{"formula": "Mn₅NiSn₂N₂", "sg": "I4/mmm, no. 139", "xc": "WC", "remark": "doubtful: it includes the strain energy of another functional's geometry", "energy of mixing from Mn3SnN and Ni3SnN in the Pm-3m structure [meV/atom]": -40.33}